Computed values

* ordered GeAs<sub>1.5</sub>P<sub>0.5</sub> (Pmm2, orthorhombic), temperature: 300: Boltzmann equation in PET-MAD, on a structure that the potential relaxed and DFT didn't isotropic average of the lattice thermal conductivity κ<sub>l</sub> at 300 K from MLP-based BTE calculations 6.87 W/m·K, MLIP-BTE lattice thermal conductivity κ<sub>L</sub> in the best-conducting direction at 300 K 11.13 W/m·K, Boltzmann-transport lattice thermal conductivity κ<sub>l</sub> along the poorest-conducting direction at 300 K from a machine-learned force field 0.93 W/m·K, κ<sub>L</sub> anisotropy (max/min) at 300 K from the phonon BTE with an ML potential 11.95, isotropic average of κ<sub>l</sub> at 300 K in the absence of isotopic disorder (MLFF-based Boltzmann transport calculation) 6.96 W/m·K, average phonon linewidth-to-frequency ratio at 300 K from the Boltzmann transport equation with a machine-learned interatomic potential 0.60 %
* NiK<sub>2</sub>O<sub>2</sub> (Immm, orthorhombic), temperature: 300: Boltzmann equation in PET-MAD, on a structure that the potential relaxed and DFT didn't isotropic average of the lattice thermal conductivity κ<sub>l</sub> at 300 K from MLP-based BTE calculations 6.58 W/m·K, MLIP-BTE lattice thermal conductivity κ<sub>L</sub> in the best-conducting direction at 300 K 15.02 W/m·K, Boltzmann-transport lattice thermal conductivity κ<sub>l</sub> along the poorest-conducting direction at 300 K from a machine-learned force field 1.73 W/m·K, κ<sub>L</sub> anisotropy (max/min) at 300 K from the phonon BTE with an ML potential 8.67, isotropic average of κ<sub>l</sub> at 300 K in the absence of isotopic disorder (MLFF-based Boltzmann transport calculation) 6.68 W/m·K, average phonon linewidth-to-frequency ratio at 300 K from the Boltzmann transport equation with a machine-learned interatomic potential 2.86 %
* PtSe (P4<sub>2</sub>/m, tetragonal), temperature: 300: Boltzmann equation in PET-MAD, on a structure that the potential relaxed and DFT didn't isotropic average of the lattice thermal conductivity κ<sub>l</sub> at 300 K from MLP-based BTE calculations 20.88 W/m·K, MLIP-BTE lattice thermal conductivity κ<sub>L</sub> in the best-conducting direction at 300 K 22.16 W/m·K, Boltzmann-transport lattice thermal conductivity κ<sub>l</sub> along the poorest-conducting direction at 300 K from a machine-learned force field 18.31 W/m·K, κ<sub>L</sub> anisotropy (max/min) at 300 K from the phonon BTE with an ML potential 1.21, isotropic average of κ<sub>l</sub> at 300 K in the absence of isotopic disorder (MLFF-based Boltzmann transport calculation) 21.27 W/m·K, average phonon linewidth-to-frequency ratio at 300 K from the Boltzmann transport equation with a machine-learned interatomic potential 0.31 %
* GaCu<sub>2</sub>BSe<sub>4</sub> (I-4, tetragonal), temperature: 300: Boltzmann equation in PET-MAD, on a structure that the potential relaxed and DFT didn't isotropic average of the lattice thermal conductivity κ<sub>l</sub> at 300 K from MLP-based BTE calculations 5.00 W/m·K, MLIP-BTE lattice thermal conductivity κ<sub>L</sub> in the best-conducting direction at 300 K 5.43 W/m·K, Boltzmann-transport lattice thermal conductivity κ<sub>l</sub> along the poorest-conducting direction at 300 K from a machine-learned force field 4.79 W/m·K, κ<sub>L</sub> anisotropy (max/min) at 300 K from the phonon BTE with an ML potential 1.14, isotropic average of κ<sub>l</sub> at 300 K in the absence of isotopic disorder (MLFF-based Boltzmann transport calculation) 5.11 W/m·K, average phonon linewidth-to-frequency ratio at 300 K from the Boltzmann transport equation with a machine-learned interatomic potential 1.97 %
* Ir<sub>2</sub>MgS<sub>4</sub> (Fd-3m, cubic), temperature: 300: Boltzmann equation in PET-MAD, on a structure that the potential relaxed and DFT didn't isotropic average of the lattice thermal conductivity κ<sub>l</sub> at 300 K from MLP-based BTE calculations 20.77 W/m·K, MLIP-BTE lattice thermal conductivity κ<sub>L</sub> in the best-conducting direction at 300 K 20.77 W/m·K, Boltzmann-transport lattice thermal conductivity κ<sub>l</sub> along the poorest-conducting direction at 300 K from a machine-learned force field 20.77 W/m·K, κ<sub>L</sub> anisotropy (max/min) at 300 K from the phonon BTE with an ML potential 1.00, isotropic average of κ<sub>l</sub> at 300 K in the absence of isotopic disorder (MLFF-based Boltzmann transport calculation) 20.91 W/m·K, average phonon linewidth-to-frequency ratio at 300 K from the Boltzmann transport equation with a machine-learned interatomic potential 0.55 %
* V<sub>3</sub>NbP<sub>4</sub>O<sub>20</sub> (C2, monoclinic), temperature: 300: Boltzmann equation in PET-MAD, on a structure that the potential relaxed and DFT didn't isotropic average of the lattice thermal conductivity κ<sub>l</sub> at 300 K from MLP-based BTE calculations 7.14 W/m·K, MLIP-BTE lattice thermal conductivity κ<sub>L</sub> in the best-conducting direction at 300 K 9.57 W/m·K, Boltzmann-transport lattice thermal conductivity κ<sub>l</sub> along the poorest-conducting direction at 300 K from a machine-learned force field 3.11 W/m·K, κ<sub>L</sub> anisotropy (max/min) at 300 K from the phonon BTE with an ML potential 3.07, isotropic average of κ<sub>l</sub> at 300 K in the absence of isotopic disorder (MLFF-based Boltzmann transport calculation) 7.15 W/m·K, average phonon linewidth-to-frequency ratio at 300 K from the Boltzmann transport equation with a machine-learned interatomic potential 1.43 %
* TaLi<sub>3</sub>O<sub>4</sub> (I-43m, cubic), temperature: 300: Boltzmann equation in PET-MAD, on a structure that the potential relaxed and DFT didn't isotropic average of the lattice thermal conductivity κ<sub>l</sub> at 300 K from MLP-based BTE calculations 4.06 W/m·K, MLIP-BTE lattice thermal conductivity κ<sub>L</sub> in the best-conducting direction at 300 K 4.06 W/m·K, Boltzmann-transport lattice thermal conductivity κ<sub>l</sub> along the poorest-conducting direction at 300 K from a machine-learned force field 4.06 W/m·K, κ<sub>L</sub> anisotropy (max/min) at 300 K from the phonon BTE with an ML potential 1.00, isotropic average of κ<sub>l</sub> at 300 K in the absence of isotopic disorder (MLFF-based Boltzmann transport calculation) 4.07 W/m·K, average phonon linewidth-to-frequency ratio at 300 K from the Boltzmann transport equation with a machine-learned interatomic potential 3.14 %
* SiC (F-43m), temperature: 300, grain: 20: Boltzmann equation in PET-MAD, on a structure that the potential relaxed and DFT didn't isotropic average of the lattice thermal conductivity κ<sub>l</sub> at 300 K from MLP-based BTE calculations 484.34 W/m·K, MLIP-BTE lattice thermal conductivity κ<sub>L</sub> in the best-conducting direction at 300 K 484.34 W/m·K, Boltzmann-transport lattice thermal conductivity κ<sub>l</sub> along the poorest-conducting direction at 300 K from a machine-learned force field 484.34 W/m·K, κ<sub>L</sub> anisotropy (max/min) at 300 K from the phonon BTE with an ML potential 1.00, isotropic average of κ<sub>l</sub> at 300 K in the absence of isotopic disorder (MLFF-based Boltzmann transport calculation) 548.92 W/m·K, average phonon linewidth-to-frequency ratio at 300 K from the Boltzmann transport equation with a machine-learned interatomic potential 0.16 % [experiment: thermal conductivity 490 W/(m K) (β (3C), single crystal, 300 K)]
* V<sub>2</sub>Ca<sub>3</sub>O<sub>8</sub> (C2/c, monoclinic), temperature: 300: Boltzmann equation in PET-MAD, on a structure that the potential relaxed and DFT didn't isotropic average of the lattice thermal conductivity κ<sub>l</sub> at 300 K from MLP-based BTE calculations 2.08 W/m·K, MLIP-BTE lattice thermal conductivity κ<sub>L</sub> in the best-conducting direction at 300 K 2.28 W/m·K, Boltzmann-transport lattice thermal conductivity κ<sub>l</sub> along the poorest-conducting direction at 300 K from a machine-learned force field 1.72 W/m·K, κ<sub>L</sub> anisotropy (max/min) at 300 K from the phonon BTE with an ML potential 1.32, isotropic average of κ<sub>l</sub> at 300 K in the absence of isotopic disorder (MLFF-based Boltzmann transport calculation) 2.09 W/m·K, average phonon linewidth-to-frequency ratio at 300 K from the Boltzmann transport equation with a machine-learned interatomic potential 3.59 % [experiment: V2Ca3O8 (R3c): thermal conductivity 0.014 W/(cm K) (single crystal)]
* VCdCa<sub>2</sub>O<sub>4</sub> (P4/mmm, tetragonal), temperature: 300: Boltzmann equation in PET-OMat, on a structure that the potential relaxed and DFT didn't isotropic average of the lattice thermal conductivity κ<sub>l</sub> at 300 K from MLP-based BTE calculations 8.92 W/m·K, MLIP-BTE lattice thermal conductivity κ<sub>L</sub> in the best-conducting direction at 300 K 9.11 W/m·K, Boltzmann-transport lattice thermal conductivity κ<sub>l</sub> along the poorest-conducting direction at 300 K from a machine-learned force field 8.82 W/m·K, κ<sub>L</sub> anisotropy (max/min) at 300 K from the phonon BTE with an ML potential 1.03, isotropic average of κ<sub>l</sub> at 300 K in the absence of isotopic disorder (MLFF-based Boltzmann transport calculation) 9.00 W/m·K, average phonon linewidth-to-frequency ratio at 300 K from the Boltzmann transport equation with a machine-learned interatomic potential 5.36 %
* BeSO<sub>4</sub> (I-4, tetragonal), temperature: 300: Boltzmann equation in PET-MAD, on a structure that the potential relaxed and DFT didn't isotropic average of the lattice thermal conductivity κ<sub>l</sub> at 300 K from MLP-based BTE calculations 15.95 W/m·K, MLIP-BTE lattice thermal conductivity κ<sub>L</sub> in the best-conducting direction at 300 K 16.90 W/m·K, Boltzmann-transport lattice thermal conductivity κ<sub>l</sub> along the poorest-conducting direction at 300 K from a machine-learned force field 14.05 W/m·K, κ<sub>L</sub> anisotropy (max/min) at 300 K from the phonon BTE with an ML potential 1.20, isotropic average of κ<sub>l</sub> at 300 K in the absence of isotopic disorder (MLFF-based Boltzmann transport calculation) 15.98 W/m·K, average phonon linewidth-to-frequency ratio at 300 K from the Boltzmann transport equation with a machine-learned interatomic potential 1.26 %
* KF (Fm-3m, cubic), temperature: 300: Boltzmann equation in PET-MAD, on a structure that the potential relaxed and DFT didn't isotropic average of the lattice thermal conductivity κ<sub>l</sub> at 300 K from MLP-based BTE calculations 7.14 W/m·K, MLIP-BTE lattice thermal conductivity κ<sub>L</sub> in the best-conducting direction at 300 K 7.14 W/m·K, Boltzmann-transport lattice thermal conductivity κ<sub>l</sub> along the poorest-conducting direction at 300 K from a machine-learned force field 7.14 W/m·K, κ<sub>L</sub> anisotropy (max/min) at 300 K from the phonon BTE with an ML potential 1.00, isotropic average of κ<sub>l</sub> at 300 K in the absence of isotopic disorder (MLFF-based Boltzmann transport calculation) 7.19 W/m·K, average phonon linewidth-to-frequency ratio at 300 K from the Boltzmann transport equation with a machine-learned interatomic potential 3.62 % [experiment: thermal conductivity 7.1 W/(m K) (293 K)]
* NaSi<sub>3</sub>As (R3m, rhombohedral), temperature: 300: Boltzmann equation in PET-MAD, on a structure that the potential relaxed and DFT didn't isotropic average of the lattice thermal conductivity κ<sub>l</sub> at 300 K from MLP-based BTE calculations 5.67 W/m·K, MLIP-BTE lattice thermal conductivity κ<sub>L</sub> in the best-conducting direction at 300 K 8.18 W/m·K, Boltzmann-transport lattice thermal conductivity κ<sub>l</sub> along the poorest-conducting direction at 300 K from a machine-learned force field 0.66 W/m·K, κ<sub>L</sub> anisotropy (max/min) at 300 K from the phonon BTE with an ML potential 12.38, isotropic average of κ<sub>l</sub> at 300 K in the absence of isotopic disorder (MLFF-based Boltzmann transport calculation) 5.71 W/m·K, average phonon linewidth-to-frequency ratio at 300 K from the Boltzmann transport equation with a machine-learned interatomic potential 1.42 %
* CuPbTlSiO<sub>4</sub> (P-1, triclinic), temperature: 300: Boltzmann equation in PET-MAD, on a structure that the potential relaxed and DFT didn't isotropic average of the lattice thermal conductivity κ<sub>l</sub> at 300 K from MLP-based BTE calculations 0.54 W/m·K, MLIP-BTE lattice thermal conductivity κ<sub>L</sub> in the best-conducting direction at 300 K 0.70 W/m·K, Boltzmann-transport lattice thermal conductivity κ<sub>l</sub> along the poorest-conducting direction at 300 K from a machine-learned force field 0.38 W/m·K, κ<sub>L</sub> anisotropy (max/min) at 300 K from the phonon BTE with an ML potential 1.81, isotropic average of κ<sub>l</sub> at 300 K in the absence of isotopic disorder (MLFF-based Boltzmann transport calculation) 0.55 W/m·K, average phonon linewidth-to-frequency ratio at 300 K from the Boltzmann transport equation with a machine-learned interatomic potential 5.54 %
* CuLuO<sub>2</sub> (R-3m, rhombohedral), temperature: 300: Boltzmann equation in PET-MAD, on a structure that the potential relaxed and DFT didn't isotropic average of the lattice thermal conductivity κ<sub>l</sub> at 300 K from MLP-based BTE calculations 16.47 W/m·K, MLIP-BTE lattice thermal conductivity κ<sub>L</sub> in the best-conducting direction at 300 K 17.56 W/m·K, Boltzmann-transport lattice thermal conductivity κ<sub>l</sub> along the poorest-conducting direction at 300 K from a machine-learned force field 15.93 W/m·K, κ<sub>L</sub> anisotropy (max/min) at 300 K from the phonon BTE with an ML potential 1.10, isotropic average of κ<sub>l</sub> at 300 K in the absence of isotopic disorder (MLFF-based Boltzmann transport calculation) 16.62 W/m·K, average phonon linewidth-to-frequency ratio at 300 K from the Boltzmann transport equation with a machine-learned interatomic potential 1.40 %
* BeB<sub>2</sub>CN<sub>4</sub> (I-42m, tetragonal), temperature: 300: Boltzmann equation in PET-MAD, on a structure that the potential relaxed and DFT didn't isotropic average of the lattice thermal conductivity κ<sub>l</sub> at 300 K from MLP-based BTE calculations 552.63 W/m·K, MLIP-BTE lattice thermal conductivity κ<sub>L</sub> in the best-conducting direction at 300 K 566.63 W/m·K, Boltzmann-transport lattice thermal conductivity κ<sub>l</sub> along the poorest-conducting direction at 300 K from a machine-learned force field 524.62 W/m·K, κ<sub>L</sub> anisotropy (max/min) at 300 K from the phonon BTE with an ML potential 1.08, isotropic average of κ<sub>l</sub> at 300 K in the absence of isotopic disorder (MLFF-based Boltzmann transport calculation) 673.95 W/m·K, average phonon linewidth-to-frequency ratio at 300 K from the Boltzmann transport equation with a machine-learned interatomic potential 0.06 %